Simulation summary

monoclinic HfO2, S_O–N_O center, charge 0, spin 1/2, on the O site with 4 Hf at a mean 2.20 Å and the O site with 3 Hf at a mean 2.08 Å, about C1 symmetry, nucleus: O with 4 Hf at 2.14 to 2.30 Å, 5.36 Å from the atom with the most spin by r2SCAN on HSE06 geometries (remark: this charge is never the stable one; the sign means little, as η is near 1) → quadrupole coupling eQVzz/h of ¹⁷O 0.89 MHz
4H-SiC (space group P63mc), interstitial Pt, 4H polytype, charge +1, spin 1/2, about C1 symmetry, nucleus: C with 4 Si at 1.80 to 1.90 Å, 2.84 Å from the atom with the most spin by DD-PBE0 on HSE06 geometries → isotropic ¹³C hyperfine coupling a 20.7 MHz, axial ¹³C hyperfine coupling b (A∥ = a + 2b) 5.08 MHz, net spin on the atom (in its Voronoi cell) 0.045 electrons
gas-phase dissociative electron attachment e⁻ + LaCl2(NHtBu) → LaCl(NHtBu)⁻ (rearranged) + Cl by PBE0-D3(BJ)//ωB97X-D3(BJ) (remark: not checked against measurements) → thermochemical threshold energy at 0 K 4.47 eV
interstitial H atom in the vicinity of the a-La2O3/a-SiO2 interface, 2.4 Å into the amorphous SiO2 from interface 1, bonded to 1 O at charge +1, bonded to 1 Si at charge -1 by r²SCAN (remark: one site in one model; a metastable level in HSE06; the same calculation in HSE06 missed its lab check) → transition level above valence band of amorphous La2O3 (+1/0) 2.88 eV
GaF3(01-12) at its fivefold site, reaction Ga* + 3 F* + 2 HBr(g) → Ga vacancy + GaFBr2(g) + 2 HF(g) at a top Ga atom (originally bonded to 5 F), 2.01 nm² cell by HSE06-D3(BJ)//r2SCAN+rVV10 (remark: r2SCAN+rVV10 missed its lab check on which materials etch) → overall reaction energy per atom removed 3.00 eV
bare Mo(110), surface Mo atom (bonded to 10 Mo, and to 2 O of the adsorbate; 0.1 Å above the adsorbate-free surface's top heavy atom) beside reacted SO2 (split into 2 × O (on Mo) and S (on Mo)), coverage 0.89 per nm² by RPBE ΔSCF on r2SCAN+rVV10 geometries (remark: other products may be lower) → core-level Mo 3d5/2 binding energy (from the Fermi level, calibrated to one measured line) 228.12 eV, core-level Mo 3d5/2 binding-energy shift (relative to the substrate's own line) 0.22 eV
amorphous GeS2, one Cl2 molecule, at one cell's bottleneck, centred 2.57 Å from the nearest atom of the undisturbed glass, closest contact Cl to S 2.83 Å by transition-state theory on r2SCAN+rVV10 (remark: not checked against measurements; a learned potential made the glass; for the intact gas, which may also react with the glass; uncertain by an order of magnitude or more; a real film may be far more permeable) → log10 of the permeability in mol/(m s Pa) (that cell's, dilute gas, 200 °C) -22.6, log10 of the permeability in mol/(m s Pa) (that cell's, dilute gas, 400 °C) -20.5
cubic zinc-blende GaN with 8.33% of the cations substituted by Cr, stress-free, one quasi-random Ga44Cr4N48 cell by GGA-PBEsol (remark: not checked against measurements) → lattice constant a 4.498 Å
bare RuO2(110), ordered monolayer of the thiol C18H38S (R-SH → RS* + H*, R = octadecyl, H* on a surface anion), 3.4 molecules per nm², 2 per cell by rev-vdW-DF2 (remark: not checked against measurements; r2SCAN+rVV10's magnetism here may be an artefact; without spin, though the layer may be magnetic) → reaction energy per molecule (from the uncoated surface and the gas, negative if favourable) -3.48 eV, reaction energy per area (from the uncoated surface and the gas, negative if favourable) -11.8 eV/nm²
reaction Hf(cyclo[C(CH2)CHCHCHCH])(MeCp)* → Hf(MeCp)* + cyclo[C(CH2)CHCHCHCH]* on Si-terminated HfSi(210) (axes b < c < a) by r2SCAN+rVV10//rev-vdW-DF2 (remark: the same calculation in rev-vdW-DF2 missed its lab check; an adsorbate's ring lies on the surface, and has nearly left its metal) → activation barrier from the adsorbed reactant 0.97 eV
bare w-ZnO(10-10), ordered monolayer of the amine C6H7N (R-NH2 → RNH2*, R = phenyl), 2.98 molecules per nm², 1 per cell by optB88-vdW on rev-vdW-DF2 geometries (remark: not checked against measurements) → reaction energy per molecule (from the uncoated surface and the gas, negative if favourable) -1.85 eV
formation of neutral [Pt(C3H2O4)(H2O)2] plus H2O and H⁺ from the [Pt(C3H3O4)(H2O)3]⁺ cation in water, ligand, in any protonation state: malonate by ωB97M-V/SMD//B3LYP-D4 with no outer waters and a literature proton hydration energy (remark: this method missed its lab check; the method's mean absolute error on like measurements is 4.1 log units; a structure keeps a stray imaginary mode) → pKa at 25 °C -6.3, standard Gibbs energy of reaction at 25 °C -36.1 kJ/mol
amorphous phase of In-Ga-Zn-O with 3:1:1 cation stoichiometry, O atom (neighbours In at 2.09 Å (which has 6 O), In at 2.10 Å (5 O), In at 2.29 Å (6 O), In at 2.29 Å (5 O)), defect-free, quenched sample 8, 1 eV broadening, energy scale calibrated to ZnO's measured peak by LAK with a full core hole on r2SCAN geometries (remark: such values missed their lab check; a learned potential made the glass) → onset of the O K-edge absorption (where the cross-section reaches 0.25 Mb) 531.47 eV, centroid of the O K-edge absorption (over 528 to 548 eV) 538.26 eV, peak energy of the O K-edge absorption (1st of 3 peaks) 533.3 eV, peak energy of the O K-edge absorption (2nd of 3 peaks) 537.9 eV, peak energy of the O K-edge absorption (3rd of 3 peaks) 544.2 eV
adsorbed cyclo[CH2CH2CH2CH2CH] on TiSi2(131) in the C54 structure with Si/Ti termination (lattice axes ordered a < b < c) by rev-vdW-DF2 → shortest bond from adsorbate C to surface Si 1.97 Å, shortest bond from adsorbate H to surface Ti 2.04 Å, longest C-C bond length within the adsorbate 1.55 Å
Ba-doped m-HfO2 (P21/c), 6.25 cat% Ba, with 3.12% compensating O vacancies, clamped to the polar phase's (001) plane at -2% biaxial strain, in its own lowest orientation, one quasi-random Hf30Ba2O62 cell by GGA-PBEsol (remark: not checked against measurements; the monoclinic phase is strongly distorted) → energy relative to the polar Pca21 film 6.8 meV per formula unit
amorphous phase of In-Ga-Zn-O with 10:1:1 cation stoichiometry, O atom (bonded to 3 In at 2.07 to 2.15 Å), defect-free, quenched sample 7 by r2SCAN with semicore states (remark: such values missed their lab check; a learned potential made the glass) → quadrupole coupling C_Q of ¹⁷O 5.56 MHz
pristine Co(0001), Si atom (in SiH; bonded to H, and to 3 Co of the surface) of the adsorbed product of the step SiH3* → SiH2* + H* (earlier: SiH4 dissociates at its bond to H), coverage 1.19 per nm² by PBEsol ΔSCF on r2SCAN+rVV10 geometries (remark: not checked against measurements; the product may have lower forms) → core-level Si 2p3/2 binding-energy shift (relative to Si bonded to 4 H in gaseous SiH4, after adding the adsorbate-free surface's work function) -2.55 eV
Pd at the coincidence interface of Cu(111) with Ta-terminated rock-salt TaN(111), substituting on the most compressed Cu site, one solute atom per 0.72 nm², matched at 13:9 surface cells, rotated by 13.9°, TaN strained by -2.3% and -2.3% by r²SCAN (remark: not checked against measurements; an idealized interface, with no sites tried inside the TaN; the partner has distorted; the solute relaxes over 1 Å off that site) → segregation energy from a substitutional site in bulk Cu (negative if bound) 0.31 eV
amorphous In-Ga oxide (In:Ga = 1:1), Ga atom (with a share of the trapped electrons; neighbours O at 1.86, 1.88 and 2.13 Å; nearest metal Ga at 2.58 Å; 1.56 Å from the defect) at an O vacancy holding one H (charge -1; as H on metal; the missing O was bonded to 1 In and 2 Ga; nearest metals Ga at 1.6 Å, Ga at 1.6 Å, In at 2.3 Å, In at 3.4 Å and Ga at 3.6 Å) by r²SCAN (remark: a learned potential made the glass; metals trap two of the electrons, and in HSE06 such forms are almost never as stable as charge +1) → gain of s electrons in the atom's sphere (relative to the same atom without the defect) 0.11
amorphous InGaZnO4 (cooled at 270 K/ps), O atom (bonded to 2 In and 1 Ga; 2.90 Å from the defect) at an O vacancy with one H 2.7 Å away (charge -1; as H on metal; the missing O was bonded to 1 In, 1 Ga and 1 Zn; the metals nearest to the vacant site are In at 1.3 Å, Ga at 1.6 Å, Zn at 2.7 Å, In at 3.1 Å and Ga at 3.4 Å) by r²SCAN (remark: not checked against measurements; a learned potential made the glass; metals trap two of the electrons, and in HSE06 such forms are almost never as stable as charge +1; without the cell's charged background, about 0.2 eV higher per unit of positive charge; with the core hole its sign may differ) → initial-state O 1s binding-energy shift (relative to its element's mean in the defect-free film) 0.02 eV, initial-state O 1s binding-energy shift (relative to the same atom without the defect) 0.02 eV
amorphous indium-zinc oxide (1:3 In:Zn), O atom (of those within 4 Å) whose 1s level changes most at an O vacancy holding one H (charge -1; with two electrons trapped on metals) by LAK ΔSCF on r2SCAN geometries (remark: not checked against measurements; a learned potential made the glass; most sites may ionize in a larger cell; some sites aren't minima in HSE06; some sites include a lasting rearrangement of the glass; most sites are probably less stable than at charge +1) → scatter (1σ) of the core-level O 1s binding-energy shift (over 27 sites) 0.57 eV
SiO2, Si recoil, α-quartz structure, bonded to 4 O, 180-atom cell at 0 K, kicked along [-0.06 -0.94 1 0.29], 48° from pointing at a bonded neighbour, on a line that passes 1.2 Å from the O atom 1.1 Å ahead, one trajectory after a recoil of 35.7 eV by r2SCAN molecular dynamics → kinetic energy of the struck atom (at 412.98 fs) 0.11 eV
SnF4(001), reaction Sn(SCH3)* + 3 F* → Sn vacancy + SnF3(SCH3)(g) at a top Sn atom (originally bonded to 6 F), 1.65 nm² cell by rev-vdW-DF2//r2SCAN+rVV10 (remark: not checked against measurements) → desorption energy of the etch product 3.42 eV
c-In2O3, Pd_In defect, on the In site with 6 O neighbours at a mean 2.18 Å, net spin 0 μB at charge +1 and 1 μB at charge 0 by DD-r2SCAN (remark: the host also self-traps holes; such values missed their lab check) → emission width at 0 K (hole capture at charge 0) 0.54 eV